{"compound": "TaAs2", "space_group": "I4/mmm", "system": "(001) surface, 8.5 Å film", "method": "hybrid DFT (HSE06)", "DOS near E_F (about ±0.2 eV) [states/eV per atom]": 0.442}